* CaPtSi (space group P21/c), (001) surface, ending in Si over Ca: r²SCAN tensile surface stress averaged over directions 1.8 N/m
* NiZrSi (100) (space group Pnma), half a plane of Zr termination above half a plane of Zr and Ni: r²SCAN tensile surface stress averaged over directions 1.8 N/m
* Sc7C5 (001) (space group C2/m), half a plane of C termination above Sc: r²SCAN tensile surface stress averaged over directions 1.7 N/m
* Sc2ZrO (space group P63/mmc), (0001) surface, ending in half a plane of O over Sc: r²SCAN tensile surface stress averaged over directions -2.0 N/m
* Cu4Yb3Ge4 (121) (space group Immm), Cu termination above Ge: r²SCAN tensile surface stress averaged over directions 0.4 N/m
* ReUC2 (001) (space group Pnma), C termination above U: r²SCAN tensile surface stress averaged over directions -0.2 N/m
* Hf5Ga2N3 (01-12) (space group R-3m), Ga termination above Hf, Hf, N and HfN: r²SCAN tensile surface stress averaged over directions 2.2 N/m
* LaCF (001) (space group C2/m), F termination above La: r²SCAN tensile surface stress averaged over directions 1.4 N/m
* CeAu2In (space group Fm-3m), (100) surface, ending in half a plane of Au over CeIn: r²SCAN tensile surface stress averaged over directions 0.1 N/m
* beta-RbMnCl3·2H2O (021), ClH termination above RbMnClH2O2: r²SCAN+U tensile surface stress averaged over directions 0.4 N/m
* GaPtO2 (01-12) (space group R-3m), O termination above PtGa: r²SCAN tensile surface stress averaged over directions 1.7 N/m
* CuP15 (-111) (space group P-1), P termination above P, CuP, P, P and 6 P: r²SCAN+rVV10 tensile surface stress averaged over directions -0.1 N/m
* Pt2La5 (110) (space group C2/c), La termination above LaPt: r²SCAN tensile surface stress averaged over directions 0.9 N/m
* SmFeSi (space group P4/nmm), (001) surface, ending in Sm over Si: r²SCAN tensile surface stress averaged over directions 1.0 N/m
* Zr5Pb3S (space group P63/mcm), (10-10) surface, ending in Pb over Zr: r²SCAN tensile surface stress averaged over directions 3.1 N/m
* DyCuPb (space group P63mc), (10-10) surface, ending in half a plane of Dy over CuPb: r²SCAN tensile surface stress averaged over directions -0.2 N/m
* Nb5Sr5O17 (100) (space group Pnnm), O (out of 5 O) termination above 4 O (out of 5 O) and O: r²SCAN tensile surface stress averaged over directions 1.2 N/m
* ε-diiron nitride (10-10), Fe2N termination above Fe2N and Fe2N: r²SCAN tensile surface stress averaged over directions 1.0 N/m
* CoScP (100) (space group Pnma), Sc termination above Co: r²SCAN tensile surface stress averaged over directions 0.6 N/m
* samsonite (MnAg4Sb2S6), (001) facet, S termination above Sb: r²SCAN tensile surface stress averaged over directions 0.1 N/m
* CoZr2H5 (211) (space group P4/ncc), H termination above H and H: r²SCAN tensile surface stress averaged over directions 1.9 N/m
* TlCdBr3 (space group Pnma), (101) surface, ending in Br over Tl: r²SCAN+rVV10 tensile surface stress averaged over directions 0.2 N/m
* stannite-type CoCu2SiS4 (101), half a plane of Co termination above S: r²SCAN tensile surface stress averaged over directions -0.7 N/m
* Cu2ZnSnS4 (space group Pmn21), (110) surface, ending in S over Zn: r²SCAN tensile surface stress averaged over directions -0.2 N/m
* Sb3Se4 (space group R-3m), (01-12) surface, ending in Se over Se and Sb: r²SCAN+rVV10 tensile surface stress averaged over directions 0.7 N/m
* FeScB4 (100) (space group Pbam), B (out of ScFeB) termination above B, ScFe (out of ScFeB) and B: r²SCAN tensile surface stress averaged over directions 1.1 N/m
* MgSe2O5 (magnesium diselenite) (space group Pbcn), (110) facet, O termination above Mg: r²SCAN tensile surface stress averaged over directions 0.3 N/m
* Tl2Pb(SeO4)2 (space group R-3m), (11-20) surface, ending in 2 O over Tl2PbSe2O4: r²SCAN+rVV10 tensile surface stress averaged over directions 0.5 N/m
* Al2Co3Si3 (10-1) (space group P-1), CoAl termination above Si: r²SCAN tensile surface stress averaged over directions 2.3 N/m
* NbRuO4 (100) (space group I4_1md), O termination above O and Ru2Nb2O4: r²SCAN tensile surface stress averaged over directions 0.7 N/m
* SnCuAgTe3 (101) (space group P2_1/m), Sn termination above Te: r²SCAN+rVV10 tensile surface stress averaged over directions 0.3 N/m
* CuGe2As3 (space group Imm2), (010) surface, ending in GeAs over CuAs: r²SCAN tensile surface stress averaged over directions 2.3 N/m